Zn2SnO4 (P4122) with F on 1.56% of the O sites (7.7×10²⁰ cm⁻³), periodic array of neutral dopants, site beside 3 Zn and 1 Sn, at the undoped r2SCAN lattice, site symmetry 1, no spin-orbit coupling | DFT-r2SCAN (remark: the same calculation in HSE06 missed its lab check; another form is close in energy, and other methods may prefer it) | computed ΔEg on doping (host-like band edges) -0.049 eV
bulk BAs (F-43m) in which Si substitutes for 6.25% of the As (N_Si = 2.3×10²¹ cm⁻³), non-SOC calculation, ordered array of neutral impurities, host at its undoped r2SCAN lattice constants | DFT-r2SCAN (remark: the same calculation in HSE06 missed its lab check) | computed ΔEg on doping (host-like band edges) -0.073 eV
P63mc phase of GaN incorporating 2.7×10²¹ Sc atoms per cm³ in place of 6.25% of its Ga atoms, non-SOC calculation, ordered array of neutral impurities, host at its undoped r2SCAN lattice constants | LAK on r2SCAN geometries (remark: the same calculation in HSE06 missed its lab check) | computed ΔEg on doping (host-like band edges) 0.202 eV
GaN (P63mc) with Cl on 2.78% of the N sites (1.2×10²¹ cm⁻³), periodic array of neutral dopants, at the undoped r2SCAN lattice, no spin-orbit coupling | LAK on r2SCAN geometries (remark: the same calculation in HSE06 missed its lab check) | computed ΔEg on doping (host-like band edges) -0.062 eV
chlorine-doped cubic-phase ZnS (F-43m) (Cl on 1.56% of S sites, 4.0×10²⁰ Cl atoms per cm³), non-SOC calculation, ordered array of neutral impurities, host at its undoped r2SCAN lattice constants | LAK on r2SCAN geometries (remark: the same calculation in HSE06 missed its lab check) | computed ΔEg on doping (host-like band edges) -0.036 eV
GaP (F-43m) with Mg on 3.12% of the Ga sites (7.7×10²⁰ cm⁻³), periodic array of neutral dopants, at the undoped r2SCAN lattice, no spin-orbit coupling | LAK on r2SCAN geometries (remark: the same calculation in HSE06 missed its lab check) | computed ΔEg on doping (host-like band edges) -0.010 eV
P63mc phase of ZnO incorporating 1.2×10²¹ Ce atoms per cm³ in place of 2.78% of its Zn atoms, periodic array of neutral dopants, undoped r2SCAN lattice, site symmetry m, no SOC | DFT-r2SCAN (remark: the same calculation in HSE06 missed its lab check; another form is close in energy, and other methods may prefer it) | computed ΔEg on doping (host-like band edges) 0.046 eV
InGaZnO4 (R3m) with V on 11.1% of the Ga sites (1.4×10²¹ cm⁻³), crystal with Ga and Zn in separate layers, periodic array of neutral dopants, at the undoped r2SCAN lattice, site symmetry m, no spin-orbit coupling | DFT-r2SCAN (remark: not checked against measurements; another form is close in energy, and other methods may prefer it) | computed ΔEg on doping (host-like band edges) 0.084 eV
bulk GaAs (F-43m) in which Y substitutes for 6.25% of the Ga (N_Y = 1.4×10²¹ cm⁻³), non-SOC calculation, ordered array of neutral impurities, host at its undoped r2SCAN lattice constants | TASK on r2SCAN geometries (remark: the same calculation in HSE06 missed its lab check) | computed ΔEg on doping (host-like band edges) 0.215 eV
GaSb (F-43m) with Mg on 6.25% of the Ga sites (1.1×10²¹ cm⁻³), periodic array of neutral dopants, at the undoped r2SCAN+rVV10 lattice, no spin-orbit coupling | TASK on r2SCAN geometries (remark: the same calculation in HSE06 missed its lab check) | computed ΔEg on doping (host-like band edges) 0.094 eV
HfS2 in space group P-3m1 doped to 6.2×10²⁰ cm⁻³ with N on the S sublattice (2.08% of sites), neutral dopants periodically arranged in the layered bulk, cell fixed to the undoped r2SCAN+rVV10 one, spin-orbit interaction omitted | LAK on r2SCAN+rVV10 geometries (remark: the same calculation in HSE06 missed its lab check) | computed ΔEg on doping (host-like band edges) 0.089 eV
Hf-doped InGaZnO4 (R3m, 4% of In sites, 4.9×10²⁰ cm⁻³), Ga and Zn in separate layers, periodic neutral dopants, undoped r2SCAN lattice, site symmetry 3m, no SOC | DFT-r2SCAN (remark: the same calculation in HSE06 missed its lab check; another form is close in energy, and other methods may prefer it) | computed ΔEg on doping (host-like band edges) 0.015 eV